{"formula": "CO2* → CO* + O* on Rh(111) precovered with 9.9 × 10¹⁴ CO cm⁻²", "case": "lateral cell area: 1.01 nm²", "xc": "rev-vdW-DF2", "remark": "this method missed its lab check on clean surfaces' barriers; the barrier may be too high, as the path starts above the reactants' lowest state", "activation barrier from the adsorbed reactant [eV]": 1.36, "reverse activation barrier from the separately adsorbed products [eV]": 1.06, "energy of the transition state relative to the gas-phase reactant [eV]": 1.11, "energy of the transition state less that on the clean surface, both relative to the gas [eV]": 0.80}
{"formula": "gas-phase dissociative electron attachment e⁻ + GaCl2(NHtBu) → GaCl(NHtBu) + Cl⁻", "xc": "B2GP-PLYP-D3(BJ)//ωB97X-D3(BJ)", "remark": "not checked against measurements", "thermochemical threshold energy at 0 K [eV]": 0.80}
{"formula": "MnP-type NiSi", "case": "diffusion of the B_{Si}-V_{Si} complex, path: the lowest for long-range travel along one line", "xc": "PBEsol", "remark": "a rival form or path lies close; not checked against measurements", "migration volume (positive if pressure raises the barrier) [Å³]": 3.8, "slope of the migration barrier with tensile biaxial strain in the (001) plane [meV/%]": 4, "slope of the migration barrier with tensile strain under uniaxial stress along [100] [meV/%]": -48}
{"formula": "a-SiO2 in the dried state (surface concentration of free OH: 1.4/nm²) with Si sites that are strained and exposed", "case": "reaction SnCl4 → SnCl3* + Cl*, slab cell with a surface area of 1.45 nm²", "xc": "r²SCAN+rVV10", "remark": "an unconfirmed saddle; one patch of a glass that a learned potential made; the slab has a lower form", "Bader charge of the reacting Si atom at the transition state [e]": 3.28, "Bader charge of the reacting O atom at the transition state [e]": -1.62, "Bader charge of the reacting Sn atom at the transition state [e]": 2.14, "Bader charge of the reacting Cl atom at the transition state [e]": -0.56}
{"formula": "amorphous In-Ga-Zn oxide (In:Ga:Zn = 1:1:4)", "case": "O atom (bonded to 4 Zn; 3.11 Å from the defect) at an O vacancy (charge 0; the missing O was bonded to 1 Ga and 3 Zn; nearest metals Zn at 1.5 Å, Ga at 1.6 Å, Zn at 2.2 Å, Zn at 2.6 Å and Zn at 2.8 Å)", "xc": "r²SCAN", "remark": "such values missed their lab check; a learned potential made the glass; includes a lasting rearrangement of the glass", "quadrupole coupling C_Q of ¹⁷O [MHz]": 2.75, "field-gradient asymmetry η": 0.26}
{"formula": "C", "sg": "Fd-3m, no. 227", "case": "Au_{C} defect", "xc": "r²SCAN", "distance from the Au atom to its nearest neighbour, C (charge +2) [Å]": 1.89, "displacement of the Au atom from the lattice site (charge +2) [Å]": 0.06, "distance from the Au atom to its nearest neighbour, C (charge -1) [Å]": 1.87, "displacement of the Au atom from the lattice site (charge -1) [Å]": 0.10, "distance from the Au atom to its nearest neighbour, C (charge -2) [Å]": 1.90, "displacement of the Au atom from the lattice site (charge -2) [Å]": 0.05}
{"formula": "SiH2OC(CH3)(CHC(CH3)(O))* → acac* + SiH2* on the Si-terminated (011) surface of MnP-type RhSi (b < a < c)", "case": "acac: acetylacetonate", "xc": "harmonic transition-state theory on RPBE//rev-vdW-DF2", "log10 of the forward rate constant in s⁻¹ (200 °C)": 3.9, "log10 of the forward rate constant in s⁻¹ (300 °C)": 5.6, "log10 of the forward rate constant in s⁻¹ (400 °C)": 6.9, "log10 of the backward rate constant in s⁻¹ (300 °C, per site at unit coverages)": 13.1}
{"formula": "decomposition of adsorbed MoF6 to adsorbed MoF5 and adsorbed F on silicon-terminated tetragonal MoSi2(112) with 16.9 extra silicon atoms preadsorbed per square nanometer", "case": "lateral cell area: 1.24 nm²", "xc": "harmonic transition-state theory on rev-vdW-DF2", "remark": "this method missed its lab check on clean surfaces' barriers; the layer rearranges into a lower form than its reference; the layer has a lower arrangement that the search missed; the surface itself rearranges; counts from the reactant's rearranged layer; only an estimate, as no saddle converged; further bonds break past the saddle", "log10 of the forward rate constant in s⁻¹ (200 °C)": 12.1, "log10 of the forward rate constant in s⁻¹ (300 °C)": 12.3, "log10 of the forward rate constant in s⁻¹ (400 °C)": 12.4}
{"formula": "Si0.5Ge0.5(100) (2×1) reconstruction with one F on each atom of the dimers", "case": "etch step (*Ge)SiF3 → *GeF + SiF2(g) (SiF2 leaving; once the site has reacted with 2 F2), starting geometry around one Si atom: Si-F bonds of 1.56, 1.59 and 1.59 Å, Si-Ge bond of 2.36 Å, in a cell of 1.22 nm²", "xc": "RPBE//r²SCAN+rVV10", "remark": "r2SCAN+rVV10 missed its lab check on desorption; one random arrangement of the alloy; other bonds change too", "reaction energy (to the separated products) [eV]": 2.10}
{"formula": "Si(110) with a chemisorbed chlorine overlayer", "case": "band of the Si-Cl stretch of Cl bonded to Si (one mode per cell) at the reacting site before the step SiCl2(g) + Cl* → SiCl3* (at a surface Si atom), A_cell = 1.3 nm²", "xc": "PBEsol", "harmonic wavenumber [cm-1]": 545}
{"formula": "AlN", "case": "B_{N} defect, -2 charge state, excluding phonon scattering by free carriers, isotropic average", "xc": "HSE06 (partly with r²SCAN force constants) + T-matrix and Boltzmann transport", "remark": "the same calculation in r2SCAN missed its lab check on dopants that give free carriers; the defect's scattering is probably a little low; the change in the bonds probably reaches beyond the atoms calculated", "threshold defect concentration (lowering the lattice thermal conductivity at 300 K by 10%) [cm⁻³]": 9.3e+18, "threshold defect concentration (lowering the lattice thermal conductivity at 300 K by 50%) [cm⁻³]": 1.4e+20}
{"formula": "β-Si3N4(0001) with 6.0 NH2 and 6.0 NH per nm²", "case": "reaction N-H* + Ta(NMe2)5 → N-Ta(NMe2)4* + HNMe2 (first ligand exchange), 1.50 nm² cell", "xc": "r²SCAN+rVV10", "remark": "this method missed its lab check on barriers; includes a rearrangement after desorption", "overall barrier (largest rise from any state to a later one, desorption included) [eV]": 1.54}